First-principles data

RbBaIrH6 [P63mc] was studied in DFT-r2SCAN, where its atomic volume equals 14.4 A^3/atom.